Simulation summary

r2SCAN meta-GGA predicts that Ti3Ni3InGa2 (space group Amm2) has an avg. distance from In to its 4 NNs of 2.579 Å. HSE06 hybrid DFT predicts that In5P4Sb (space group Cm) has an avg. distance from In to its 4 NNs of 2.612 Å. r²SCAN+D3(BJ) predicts that In₃GaTeSe₂S (space group Cm, No. 8) has an avg. distance from In to its 4 NNs of 2.689 Å and an avg. distance from Ga to its 4 NNs of 2.499 Å. r2SCAN meta-GGA predicts that Al₅InSbAs₅ (space group Cm, No. 8) has an avg. distance from In to its 4 NNs of 2.675 Å and an avg. distance from Al to its 4 NNs of 2.546 Å. r2SCAN meta-GGA gives In₂AlSb₃ (space group Cm, No. 8) an avg. distance from In to its 4 NNs of 2.819 Å. HSE06 hybrid DFT gives Al3InGa2As2P4 (space group C2) an avg. distance from In to its 4 NNs of 2.558 Å and an avg. distance from Al to its 4 NNs of 2.412 Å. r2SCAN meta-GGA gives InGaAl₂B₂Sb₆ (space group Cm, No. 8) an avg. distance from In to its 4 NNs of 2.735 Å and an avg. distance from Ga to its 4 NNs of 2.617 Å. HSE06 hybrid DFT predicts that AlIn3Ga2As2P4 (space group C2) has an avg. distance from In to its 4 NNs of 2.571 Å and an avg. distance from Al to its 4 NNs of 2.418 Å. r2SCAN meta-GGA predicts that Sc₃InBi₂O₄ (space group Amm2, No. 38) has an avg. distance from In to its 4 NNs of 2.271 Å. HSE06 hybrid DFT gives AgIn₂Ga₃S₄Se₄ (space group P2, No. 3) an avg. distance from In to its 4 NNs of 2.510 Å and an avg. distance from Ga to its 4 NNs of 2.379 Å. r2SCAN meta-GGA gives In3GaS4Te2 (space group P1) an avg. distance from In to its 4 NNs of 2.620 Å. r2SCAN meta-GGA predicts that In3Ga2Sb3Te3 (space group Pmm2) has an avg. distance from In to its 4 NNs of 2.818 Å.